Computed values

We ran DFT (r2SCAN) on an O atom (bonded to 2 In and 2 Zn; 2.62 Å from the defect) at an O vacancy (charge 0; the missing O was bonded to 2 In and 1 Ga; nearest metals Ga at 1.4 Å, In at 1.7 Å, In at 2.3 Å, Ga at 3.3 Å and Zn at 3.8 Å) in low-density a-InGaZnO4 (ρ = 4.75 g/cm³) (remark: not checked against measurements; a learned potential made the glass; with the core hole its sign may differ) and found that its ΔE_B(O 1s, initial state) with respect to the pristine-film O average is 0.00 eV and its initial-state O 1s core-level shift (CLS) from the same atom's binding energy in the pristine structure is 0.30 eV.